{"compound": "ordered CdTe0.75S0.25", "space_group": "Pmn2_1", "method": "r²SCAN+rVV10", "splitting of the top two valence bands [eV]": 0.00}